| formula | space group | theory | result |
|---|---|---|---|
| Ba11Cd6Sb12 | C2/m | r2SCAN+rVV10 | average Bader volume of Ba 29.6 Å3; average Bader volume of Cd 26.0 Å3; average Bader volume of Sb 47.1 Å3 |
| C₁₉H₁₄NOPS | P1̄ | hybrid DFT (HSE06) | theoretical direct band gap 4.08 eV; theoretical fundamental gap including spin–orbit effects 4.06 eV |
| Y₂BaF₈ | C2/m | DFT (r2SCAN) | 46 component of the elastic stiffness tensor in Voigt notation -6.2 GPa |
| Ni₅Si₃ | Cmmm | DFT (r2SCAN) | imaginary part of the interband dielectric function at 0.5 eV 35; imaginary part of the interband dielectric function at 0.75 eV 18; imaginary part of the interband dielectric function at 1 eV 15; imaginary part of the interband dielectric function at 1.25 eV 15; imaginary part of the interband dielectric function at 1.5 eV 14; imaginary part of the interband dielectric function at 2 eV 17 |
| FrRbTe4 | P4/mmm | r2SCAN+rVV10 | V/N 42 Å3/atom |
| C₁₀H₈BrN₃O₂ | P1̄ | r2SCAN+rVV10 | ⟨q_Bader⟩(C) 0.26 e; ⟨q_Bader⟩(H) 0.07 e; ⟨q_Bader⟩(O) -0.51 e; ⟨q_Bader⟩(N) -0.76 e; ⟨q_Bader⟩(Br) 0.13 e |
| NbCaO₂N | Pmc2₁ | DFT (r2SCAN) | ⟨q_Bader⟩(Ca) 1.59 e; ⟨q_Bader⟩(Nb) 2.65 e; ⟨q_Bader⟩(O) -1.34 e; ⟨q_Bader⟩(N) -1.56 e |
| Sr2InOsO6 | P21/c | DFT (r2SCAN) | 44 component of the elastic stiffness tensor in Voigt notation 75.5 GPa; 55 component of the elastic stiffness tensor in Voigt notation 69.6 GPa; 66 component of the elastic stiffness tensor in Voigt notation 74.6 GPa; 15 component of the elastic stiffness tensor in Voigt notation -4.0 GPa; 25 component of the elastic stiffness tensor in Voigt notation 0.6 GPa; 35 component of the elastic stiffness tensor in Voigt notation 1.0 GPa |
| AlTi₂Sc | Cmcm | DFT (r2SCAN) | resistivity–mean free path product along the worst axis 34.4 ×10⁻¹⁶ Ω m² |
| C₁₀H₁₀N₄O | Cc | r2SCAN+rVV10 | modulus of rigidity (G) 4.1 GPa; Young's modulus E 11.2 GPa; Poisson ratio 0.37; theoretical density 1.44 g cm⁻³; incompressibility K 14.0 GPa; universal elastic anisotropy index 2.8 |
| Ga₆RhMg₂ | P3̄m1 | DFT (r2SCAN) | wavelength at the reflectance minimum 480 nm; dip reflectance 61 % |
| Ir₉MnCr₂ | P1̄ | DFT (r2SCAN) | orbital-resolved DOS at EF for Cr 3d (eV⁻¹ per Cr atom) 0.74; orbital-resolved DOS at EF for Mn 3d (eV⁻¹ per Mn atom) 0.50; orbital-resolved DOS at EF for Ir 5d (eV⁻¹ per Ir atom) 0.74 |
| Mo₂TaTe₆ | C2/m | r2SCAN+rVV10 | resistivity–mean free path product along the worst axis 265 ×10⁻¹⁶ Ω m² |
| CsKHgCl4 | P21/m | r2SCAN+rVV10 | V/N 33 Å3/atom |
| CmPdCuSi₂ | I4̄m2 | DFT (r2SCAN) | per-atom curium 6d orbital population (occupied states) 2.4; centroid of the occupied Cm 6d PDOS (EF = 0) -3.05 eV; per-atom curium 5f orbital population (occupied states) 7.1; centroid of the occupied Cm 5f PDOS (EF = 0) -3.33 eV; Pd 4d electron count per atom (filled states) 9.2; band center ε_4d − EF of occupied Pd states -3.97 eV |
| Zn₂AgLa₃ | P4/mmm | DFT (r2SCAN) | orbital-resolved DOS at EF for La 5d (eV⁻¹ per La atom) 1.35; orbital-resolved DOS at EF for La 4f (eV⁻¹ per La atom) 0.11; orbital-resolved DOS at EF for Ag 4d (eV⁻¹ per Ag atom) 0.058; orbital-resolved DOS at EF for Zn 3d (eV⁻¹ per Zn atom) 0.021 |
| V₂NbSe₄ | C2/m | DFT (r2SCAN) | electron DOS mass mde 3.0 m0; conduction band effective density of states Nc at 300 K 1.3e+20 cm⁻³; separation between the lowest conduction band and the next one of the same spin 0.19 eV; hole effective mass mp* 1.1 m0; density of states effective mass of holes 2.0 m0; NV (300 K) 7.4e+19 cm⁻³ |
| MgGa2S4 | I-42m | r2SCAN shifted to the HSE06 gap | long-wavelength limit of the optical refractive index n∞ 2.22; ε∞ 4.91; real refractive index (589 nm) 2.30; optical anisotropy Δn in the long-wavelength limit 0.012; optical anisotropy Δn (589 nm) 0.017; V-number 19 |
| ScSr₂AsO₆ | Fm3̄m | DFT (r2SCAN) | average Bader volume of Sr 15.5 Å3; average Bader volume of Sc 8.0 Å3; average Bader volume of As 5.7 Å3; average Bader volume of O 12.4 Å3 |
| HfS₂O₈ | Pnma | DFT (r2SCAN) | theoretical derivative of the smallest direct gap with respect to ln V -1.71 eV; incompressibility K 87.8 GPa |
| La₂SrTe₄ | Cmcm | r2SCAN+rVV10 | closest La–Te contact distance 3.13 angstrom; closest Sr–Te contact distance 3.27 angstrom |
| Zr8CO3 | C2/m | DFT (r2SCAN) | 11 component of the elastic stiffness tensor in Voigt notation 300 GPa; 12 component of the elastic stiffness tensor in Voigt notation 95.9 GPa; 13 component of the elastic stiffness tensor in Voigt notation 97.9 GPa; 22 component of the elastic stiffness tensor in Voigt notation 305 GPa; 23 component of the elastic stiffness tensor in Voigt notation 73.4 GPa; 33 component of the elastic stiffness tensor in Voigt notation 311 GPa |
| C₂H₅NS | P2₁/c | r2SCAN+rVV10 | energy offset between the first and second valence bands 0.00 eV |
| NbGa₃Ra₃Si₂O₁₄ | P321 | DFT (r2SCAN) | electric field gradient (EFG) Vzz at radium nuclei -22.3 ×10²¹ V/m²; electric field gradient asymmetry η at the radium nucleus 0.58; electric field gradient (EFG) Vzz at gallium nuclei -7.18 ×10²¹ V/m²; electric field gradient asymmetry η at the gallium nucleus 0.07; magnitude of the Ga quadrupole coupling constant 29.7 MHz; position of the highest-frequency peak in the gallium NQR spectrum 14.9 MHz |